DFT results

crystal & symmetry & functional & remark & result \\
\hline
AuNi$_{6}$Ag & P4/mmm, no. 123 & LDA & - & total magnetic moment per atom 0.36 Bohr magnetons per atom \\
Rh$_{12}$ZrHfY$_{2}$ & I4/mmm, no. 139 & PET-OMat-S (machine-learned potential) & - & incompressibility 171 GPa \\
TaPd2In & P4/mmm & r2SCAN+SOC & - & formation energy -0.31 eV atom⁻¹ \\
ZrSi$_{5}$N$_{8}$ & F-43m, no. 216 & GFN1-xTB (tight binding) & doubtful & average electron effective mass 4.51 m_0 \\